Calculations on Mn3Mg2LiO8 in R3m (-1.2% biaxial strain in the (0001) plane) with GGA-PBEsol yield a net magnetic moment μ of 0.57 μB per atom.
With r²SCAN, we obtain for NiCoGeSi in Pmm2 (-1% biaxial strain in the (100) plane) a distance from cobalt to the furthest atom in its first coordination sphere of 3.017 angstrom and a (100) out-of-plane strain of 1.806 %.